Simulation summary

NiSi [Pnma], dissolved Sc, rich limits set by the pure elements or spontaneous vacancies, ignoring other compounds; r²SCAN (remark: this method missed its lab check; this route is in doubt); equilibrium activation energy for diffusion by the Ni vacancy mechanism, relative to its most stable site (Ni-rich limit) 6.48 eV; Q (V_Ni mechanism, equilibrium, Si-rich, from the most stable site) 3.64 eV
ordered Hf0.5Zr0.5O2 [Pc], vacancy-vacancy pair (VO–VO), first O site with 2 Hf and 2 Zr neighbours (average 2.19 Å), second O site with 2 Hf and 2 Zr neighbours (average 2.19 Å), total moment 1 μB in the -1 charge state and 0 μB in the -2 state, -2 state in a metastable structure; DD-r²SCAN (remark: one charge is never the lowest (negative U); from an extrapolated curve; such barriers missed their lab check, and real ones can be far lower); classical e⁻ capture barrier (CCD curve crossing, q_initial = -1) 0.01 eV
β-Si3N4(0001) with 6.0 NH2 and 6.0 NH per nm², band of the symmetric N-H stretch of NH2 bonded to Si (one mode per cell) at the reacting site after the step N-H* + HfCl4 → N-HfCl3* + HCl, 1.5 nm² cell; r²SCAN+rVV10 (remark: such values missed their lab check in r2SCAN+rVV10; the product may have lower forms); ν̃_harm 3550 cm⁻¹; anharmonic wavenumber estimated from a Morse potential 3392 cm⁻¹; ω_harm (D in place of H) 2568 cm⁻¹
2H-molybdenum diselenide, gold-for-molybdenum substitution (AuMo); HSE06 (remark: a further charge may be stable); highest stable charge q 1 e
amorphous In-Ga-Zn oxide (In:Ga:Zn = 2:3:1), In atom (with a share of the trapped electrons; neighbours O at 2.19, 2.20, 2.26, 2.28 and 2.44 Å; nearest metal Ga at 3.07 Å; 1.91 Å from the defect) at an O vacancy (charge 0; the missing O was bonded to 2 In and 2 Ga; nearest metals Ga at 1.7 Å, In at 1.9 Å, Ga at 2.6 Å, In at 2.7 Å and Ga at 3.6 Å); r²SCAN (remark: not checked against measurements; a learned potential made the glass; with the core hole its sign may differ); In 1s binding energy shift in the initial-state approximation, relative to the In mean in the pristine film 0.26 eV; defect-induced initial-state shift in the In 1s binding energy of the same atom 0.46 eV
gaseous TeMePh, name: methyl(phenyl)tellurium; G0W0@ωB97X-D3(BJ)//ωB97X-D3(BJ); binding energy of occupied level 1, counted from the highest, with levels of like energy grouped 7.4 eV
HfSiO4 [I41/amd], Si on Hf's site next to a vacancy of O, charge -1, spin 1/2, about C1 symmetry, nucleus: Si with 3 O at 1.74 to 1.76 Å, part of the defect and with the most spin; r²SCAN on HSE06 geometries (remark: the isotropic part lacks core polarization); ²⁹Si isotropic hyperfine coupling constant -2378 MHz; ²⁹Si anisotropic HFCC A_aniso (A∥ = A_iso + 2A_aniso) -49.8 MHz
Si dangling bond (backed by two Si and one O) with added CH3 near the interface of HfO2/SiO2 on Si(001), depth 0.5 Å in the Si, lower (001) face against SiO2, interface 4; HISS (remark: one site in one model; the site was built around H, so may be tight; a lower structure may be missing; its depth differs with its charge; not checked against measurements); CH3-radical binding energy (bound if >0), q = 0 before and after binding 3.48 eV; ΔE_b (positive if bound) relative to a free CH3 radical for E_F = E_VBM(Si) 3.13 eV; binding energy relative to an isolated CH3 radical (positive if bound), E_F at the middle of the Si gap 3.48 eV; binding energy relative to an isolated CH3 radical (positive if bound), E_F at the Si conduction-band minimum 3.48 eV
pristine α-Al2O3(0001), surface Al atom (bonded to 3 O, and to Cl of the adsorbate; 0.3 Å above the adsorbate-free surface's top heavy atom; one of 3 alike) beside reacted WCl6 (split into Cl5OW (with O from the slab, on Al) and Cl (on Al)), coverage 0.73 × 10¹⁴ cm⁻²; HSE06 ΔSCF on r²SCAN+rVV10 geometries (remark: its lab check passed, but had no case like this; its calibration, in a metal, may not carry over; other products may be lower); BE(Al 2p3/2) relative to E_vac of the surface prior to adsorption (single-line experimental calibration) 78.56 eV
SiC [P63mc], Cl on C's site at the Si core of the basal 90° Shockley partial, 4H polytype, Burgers vector 1/3⟨1-100⟩, line along ⟨11-20⟩, glide plane (0001), core structure: glide set, with the single-period reconstruction, one defect per 12.3 Å of line; dielectric-dependent r²SCAN hybrid on r²SCAN geometries (remark: the same calculation in r2SCAN missed its lab check in Si; an electronic state is unsure); defect–dislocation binding energy at midgap E_F, q = +1 at the core and q = +3 in the bulk, positive for attraction 1.85 eV
amorphous indium gallium zinc oxide with an atomic ratio of In:Ga:Zn = 3:2:1, In atom (bonded to 6 O at 2.11 to 2.53 Å), sample 4, generated by quenching, no defect introduced; LAK on r²SCAN geometries (remark: such values missed their lab check, which had only other elements; a learned potential made the glass); ¹¹⁵In quadrupolar coupling constant C_Q 188 MHz
Ni2Al3 [P-3m1], ruthenium-for-nickel substitution (RuNi), chemical-potential range limited by precipitation of the pure elements or by vacancies forming spontaneously, without other compounds as competing phases; RPBE on r²SCAN geometries (remark: not checked against measurements); solution energy of Ru under Ni-rich conditions, relative to bulk Ru 0.45 eV; solution energy of Ru under Al-rich conditions, relative to bulk Ru -1.03 eV
cubic indium oxide, hydrogen-oxygen pair (H_i–O_i), total spin moment of 1 μB in the +2 charge state and 0 μB in the +1 charge state, with a metastable structure in the +2 charge state; HISS + one-dimensional multiphonon theory with HSE06 coupling (remark: the pair isn't bound at some charges; the host also self-traps holes; the repulsion is overstated; such values missed their lab check badly, and real capture can be far faster); direct multiphonon hole capture cross-section at room temperature, charge state +1 8.5e-23 cm²
wurtzite ZnO [P63mc], interstitial Pt; HSE06; shortest Pt–O bond length, q = +1 1.92 Å; shortest Pt–O bond length, q = 0 1.99 Å
zinc blende Zn0.67Mg0.33O with Sr on 16.7% of the cation sites, stress-free, one quasi-random Zn24Mg16Sr8O48 cell; r²SCAN+rVV10; mean Bader charge on Zn atoms 1.25 e; mean Bader charge on Mg atoms 1.73 e; mean Bader charge on Sr atoms 1.53 e; mean Bader charge on O atoms -1.46 e
gaseous Co(SiCl3)(CO), name: carbonyl(trichlorosilyl)cobalt; binary-encounter-Bethe (BEB) theory on G0W0 levels//ωB97X-D3(BJ) (remark: not checked against measurements); electron-impact total ionization cross section (TICS) at 10 eV 0.166 Å²; electron-impact total ionization cross section (TICS) at 12 eV 1.02 Å²; electron-impact total ionization cross section (TICS) at 15 eV 3.71 Å²; electron-impact total ionization cross section (TICS) at 20 eV 8.16 Å²; electron-impact total ionization cross section (TICS) at 30 eV 14.3 Å²; electron-impact total ionization cross section (TICS) at 50 eV 19.3 Å²